According to PET-OMat-S (machine-learned potential), MgBeSn2P2As2 in P1, triclinic ((001) in-plane biaxial strain of +2%) has a lowest optical phonon at the zone centre (negative if imaginary) of 78.20 cm⁻¹.
At the PBEsol level, PdCo8 in I4/mmm, tetragonal ((001) in-plane biaxial strain of +3%, no out-of-plane cell relaxation) shows a lowest optical phonon at the zone centre (negative if imaginary) of 125.3 cm⁻¹.
According to PET-OMat-S (machine-learned potential), Ta2Nb2AsSb3 in Pmm2, orthorhombic has a lowest optical phonon at the zone centre (negative if imaginary) of 49.41 cm⁻¹.
At the r2SCAN level, Ti2Ni in I4/mmm, tetragonal shows a lowest optical phonon at the zone centre (negative if imaginary) of 176.4 cm⁻¹.
According to r2SCAN, TiCrNiAl in F-43m, cubic has a lowest optical phonon at the zone centre (negative if imaginary) of 143.3 cm⁻¹.
According to HSE06, TiNbAu in P4/nmm, tetragonal has a lowest optical phonon at the zone centre (negative if imaginary) of 87.77 cm⁻¹.
According to PBEsol, MnCoNiCd in F-43m, cubic has a lowest optical phonon at the zone centre (negative if imaginary) of 187.8 cm⁻¹.
According to LDA, orthorhombic SiS2 in Ibam (+3% uniaxial strain along [100]) (remark: doubtful: it relaxed to a cell whose proportions differ from the given one's by over 8%) has a lowest optical phonon at the zone centre (negative if imaginary) of 75.26 cm⁻¹.
According to r2SCAN, In5AsSb4 in Cm, monoclinic has a lowest optical phonon at the zone centre (negative if imaginary) of 39.53 cm⁻¹.
According to HSE06, stannite-type CuMn2InSe4 has a lowest optical phonon at the zone centre (negative if imaginary) of 59.74 cm⁻¹.
At the PBEsol level, Ba2Zn2PSbF2 in P4mm, tetragonal (remark: doubtful) shows a lowest optical phonon at the zone centre (negative if imaginary) of 57.19 cm⁻¹.
At the HSE06 level, La2NiP2 in I4/mmm, tetragonal shows a lowest optical phonon at the zone centre (negative if imaginary) of 65.21 cm⁻¹.
At the PBEsol level, HgCdSe2 in Pmc2_1, orthorhombic shows a lowest optical phonon at the zone centre (negative if imaginary) of 20.85 cm⁻¹.
At the SevenNet-l3i5 (machine-learned potential) level, KNaRb2Se2 in P4mm, tetragonal shows a lowest optical phonon at the zone centre (negative if imaginary) of -66.94 cm⁻¹.
At the PBEsol level, Ta2Ru2CN3 in Pmm2 shows a lowest optical phonon at the zone centre (negative if imaginary) of 60.95 cm⁻¹.
At the r2SCAN level, Cs4Mg2Pb2As3P in Fmm2 shows a lowest optical phonon at the zone centre (negative if imaginary) of -105.7 cm⁻¹.
According to PBEsol, MoAs2 in C2/m, monoclinic (uniaxial [001] strain of +4.5%) has a lowest optical phonon at the zone centre (negative if imaginary) of 126.4 cm⁻¹.
According to r2SCAN, Ba2IrO4 in I4/mmm, tetragonal (uniaxial [110] strain of -0.5%) has a lowest optical phonon at the zone centre (negative if imaginary) of 95.04 cm⁻¹.
According to r²SCAN+D3(BJ)-ATM, CaTlO6I in P312, trigonal has a lowest optical phonon at the zone centre (negative if imaginary) of 46.07 cm⁻¹, a mean electronic relative permittivity of 3.688 and a long-wavelength refractive index (mean over directions) of 1.921.
At the AM05 level, BaLu2O3 in P-3m1, trigonal shows a lowest optical phonon at the zone centre (negative if imaginary) of 77.64 cm⁻¹.
At the PBEsol level, SnP3 in Pmm2, orthorhombic shows a lowest optical phonon at the zone centre (negative if imaginary) of -216.6 cm⁻¹.
According to HSE06, 2H-BaNiO3 in P6_3/mmc, hexagonal (uniaxial [0001] strain of -2%) has a lowest optical phonon at the zone centre (negative if imaginary) of 38.29 cm⁻¹.
At the PET-OMAD-S (machine-learned potential) level, TiAu4 in I4/mmm, tetragonal shows a lowest optical phonon at the zone centre (negative if imaginary) of -37.54 cm⁻¹.
At the BEEF-vdW level, ZrS2Br2 in C2/m, monoclinic shows a lowest optical phonon at the zone centre (negative if imaginary) of 56.28 cm⁻¹.
According to PET-MAD-S 1.6 (machine-learned potential), Mg4AuCu in I422, tetragonal has a lowest optical phonon at the zone centre (negative if imaginary) of 105.8 cm⁻¹.
According to r2SCAN, Cd5S3Se2 in R-3m, rhombohedral has a lowest optical phonon at the zone centre (negative if imaginary) of 40.70 cm⁻¹.
According to PET-MAD-S 1.6+D3(BJ) (machine-learned potential), Be2Mg2Se3S in Cm has a lowest optical phonon at the zone centre (negative if imaginary) of 65.55 cm⁻¹.
At the PET-OMat-S (machine-learned potential) level, Au2Ag5 in C2/m, monoclinic shows a lowest optical phonon at the zone centre (negative if imaginary) of 61.14 cm⁻¹.
At the PBEsol level, BeZn3S4 in R3m shows a lowest optical phonon at the zone centre (negative if imaginary) of 59.13 cm⁻¹, a mean electronic relative permittivity of 5.894, a long-wavelength refractive index (mean over directions) of 2.428 and a birefringence (extraordinary less ordinary index) of 0.018.
According to LDA, AgCuIn2Se4 in I-4 has a lowest optical phonon at the zone centre (negative if imaginary) of 41.49 cm⁻¹.
At the HSE06 level, SrAgGaGe2 in I-4m2, tetragonal shows a lowest optical phonon at the zone centre (negative if imaginary) of -54.46 cm⁻¹.
According to PET-MAD-S 1.6 (machine-learned potential), HgIn4As4Se in R3m has a lowest optical phonon at the zone centre (negative if imaginary) of 19.50 cm⁻¹, a mean lattice thermal conductivity at 300 K of 2.576 W/(m K), a lattice thermal conductivity across the c axis at 300 K of 3.266 W/(m K) and a mean lattice thermal conductivity at 300 K with a single isotope of each element of 2.581 W/(m K).